CaZn2O3 (P3m1, #156)
functional: r2SCAN meta-GGA
electron effective mass m*: 0.26 m0

ordered Ta0.5Nb0.5B2 (Pmmm, #47)
functional: HSE06 hybrid DFT
remark: doubtful
density of states N(E) averaged over approximately EF ± 0.4 eV: 0.271 states/eV per atom

LaInS2 (R-3m, #166), +3% biaxial strain in the (0001) plane, other dimensions held
functional: r2SCAN meta-GGA
remark: doubtful
electron effective mass m*: 0.92 m0

RbScI4O12 (C2, #5)
functional: HSE06 hybrid DFT
computed minimum direct band gap: 4.996 eV

NOCl (Pnma, #62), at 4 GPa
functional: HSE06+D3
a-axis lattice constant: 4.902 angstrom
unit cell dimension b: 3.443 angstrom
lattice parameter c: 11.00 angstrom
D_calc: 2.342 g/cc
average distance from each atom to its closest neighbor: 1.544 angstrom
shortest O–neighbor distance in the first coordination shell: 1.114 angstrom

orthorhombic CsPbBr3 (Pnma, #62), +2% uniaxial strain along [001]
functional: GGA-PBEsol
computed minimum direct band gap: 2.880 eV

RhCo3Ni2Ga6 (I4/mmm, #139)
functional: r2SCAN meta-GGA
remark: doubtful
net spin moment: 0.28 μB per atom

CsRb2Ag3As2 (R-3m)
functional: HSE06 hybrid DFT
computed minimum direct band gap: 2.048 eV
orientationally averaged effective hole mass (harmonic average): 0.824 m0

ordered SnSe0.25S0.75 (Pm, #6)
functional: N12
volume per atom: 24.7 Å3/atom

MgHg3SSe3 (P3m1)
functional: DFT-LDA
elastic modulus C44: 8.53 GPa
polycrystalline Poisson's ratio ν (Hill average): 0.410
vL (polycrystal): 3.441 km s⁻¹
transverse acoustic velocity vT in polycrystalline form: 1.341 km s⁻¹
Debye characteristic temperature from elastic data: 152.3 K

C3H20N4Se10 (Fmm2, #42)
functional: SevenNet-l3i5+D3(BJ) (machine-learned potential)
remark: doubtful: it relaxed to a cell whose proportions differ from the given one's by over 8%; without LO-TO splitting
highest Γ-point phonon frequency: 3130 cm^-1

NiAl3 (Pmmm, #47), -2.4% biaxial strain in the (010) plane
functional: r2SCAN meta-GGA
density of states N(E) averaged over approximately EF ± 0.2 eV: 0.399 states/eV per atom
average Fermi velocity: 7.380 10⁵ m/s
strain-induced change in total energy: 11.41 meV atom⁻¹
average in-plane normal stress (+ tensile, − compressive): -5.811 GPa